[RPBE] Nb, C interstitial, lowest-energy structure on the migration pathway (remark: the same calculation in PBEsol missed its lab check): relaxation volume = 9.1 Å3
[r2SCAN+rVV10] lone Ru adatom on F/Si(111) with every first-layer Si atom bearing one F (remark: this method missed its lab check on barriers; the search for paths was incomplete; a saddle lies slightly off the traced path; it lies within the top layers, so is no ordinary adatom; may depend on the cell and k-mesh; assumes that the spin changes freely along the path; an idealized termination): lowest hopping diffusion barrier = 1.702 eV
[HISS] F_O defect in a-In-Ga-Zn-O with a cation ratio of In:Ga:Zn = 2:1:3, oxygen position formerly bound to three indium atoms at 2.10, 2.10 and 2.26 Å and one zinc atom at 2.17 Å (remark: a learned potential made the glass; not checked against measurements; one site in one model): transition level ε(-/+) measured down from the CBM = -1.07 eV
[r2SCAN molecular dynamics] pristine platinum (111) surface, one impact of a neutral 6.8 eV Xe atom, polar angle of incidence 45°, impact parameters of 1.61 Å and 1.20 Å with respect to two first-layer Pt atoms, surface temperature 0 K, depth counted downward from the top host atom (remark: one trajectory, not a mean): PE gain (t = 1.3 fs) = -0.06 eV, PE gain (t = 24 fs) = -0.11 eV, PE gain (t = 44.4 fs) = -0.12 eV, PE gain (t = 64.8 fs) = -0.03 eV, PE gain (t = 85.6 fs) = 0.63 eV, PE gain (t = 103.6 fs) = 1.67 eV
[transition-state theory on rev-vdW-DF2//r2SCAN+rVV10] clean (0001) surface of ruthenium, reaction RuCp2 → C10H9Ru* + H* (by C-H scission; RuCp2 = bis(cyclopentadienyl)ruthenium) at a full inhibitor layer of pyridine (bound by pyridine → pyridine*; 2.5 per nm²), less one molecule per cell,, 10 Pa gas pressure, 1.57 nm² cell (remark: not checked against measurements; assumes that the H is carried off; from a constrained structure, not a true saddle; with estimated vibrations): log10 of net reaction events per site per second at 150 °C, disregarding competing reactions = 4.2, log10 of net reaction events per site per second at 250 °C, disregarding competing reactions = 4.1, log10 of net reaction events per site per second at 350 °C, disregarding competing reactions = 3.9
[scalar-relativistic r2SCAN] isolated neutral Na–Sn diatomic system, lowest electronic state identified: energy separation of the two lowest-lying electronic configurations found at an internuclear distance of 1.5 Å = 0.47 eV, energy separation of the two lowest-lying electronic configurations found at an internuclear distance of 1.6 Å = 0.58 eV, energy separation of the two lowest-lying electronic configurations found at an internuclear distance of 1.8 Å = 0.87 eV, energy separation of the two lowest-lying electronic configurations found at an internuclear distance of 2.4 Å = 0.86 eV
[r2SCAN+rVV10 on r2SCAN geometries] Cu [Fm-3m], cleavage through a sheet of interstitial H in the (110) plane, 2.77 H per nm² or 1 per 4 primitive cells of the plane, neutral cell, cut between atomic planes 1.26 Å apart: change in relaxed ideal work of fracture per H atom (energy at the new surface minus that in the bulk, negative if embrittling) = -0.68 eV, relaxed (W_sep − W_sep,pure)/W_sep,pure = -7.1 %
[LAK on r2SCAN geometries] amorphous indium gallium zinc oxide with an atomic ratio of In:Ga:Zn = 1:1:2, O atom (bonded to 2 Ga and 1 Zn; 3.12 Å from the defect) at an O vacancy (charge 0; the missing O was bonded to 1 In, 1 Ga and 1 Zn; nearest metals Ga at 1.4 Å, In at 1.8 Å, Zn at 2.4 Å, Zn at 3.2 Å and Zn at 3.3 Å) (remark: such values missed their lab check; a learned potential made the glass): ¹⁷O C_Q = 4.34 MHz